First-principles data

Q: What does DFT (LDA) give for trigonal Li3AgAu2At6 (P31m) (remark: doubtful: it includes the strain energy of another functional's geometry)?
A: The enthalpy of mixing ΔH_mix from the P3m1 end members LiAgAt2 and LiAuAt2 is 2.504 meV atom⁻¹.